PBEsol ΔSCF on r2SCAN+rVV10 geometries predicts that an F atom (in F4Mo; bonded to Mo, and to Ti of the surface) of reacted MoF6 (split into F4MoO (with O from the slab, on O and Ti) and 2 × F (on Ti)) on bare rutile-phase TiO$_2$ (110) substrate (adsorbed at a surface density of 0.87 × 10¹⁴ per cm²) (remark: its lab check passed, but had no case like this; other products may be lower) has a BE(F 1s) relative to E$_{vac}$ of the surface prior to adsorption (single-line experimental calibration) of 690.34 eV.